amorphous InGaZnO4 of low density (5.53 g/cm³), O atom (bonded to 1 In, 1 Ga and 2 Zn; 2.87 Å from the defect) at an O vacancy (charge 0; the missing O was bonded to 1 Ga and 3 Zn; nearest metals Zn at 1.7 Å, Ga at 1.8 Å, Zn at 2.2 Å, Zn at 3.3 Å and Zn at 3.5 Å) by DFT-r2SCAN (remark: such values missed their lab check; a learned potential made the glass) → ¹⁷O quadrupole coupling constant (C_Q) 2.18 MHz, EFG asymmetry parameter η 0.62